DFT results

Compound; Symmetry; System; Theory; Volume per atom [Å³ per atom]
Ti3Cu5; Cmmm; -; MACE-MPA-0 (machine-learned potential); 14.0
Hf2RuAl3; P6_3/mmc; +1.2% uniaxial strain along [11-20]; HSE06 hybrid DFT; 16.8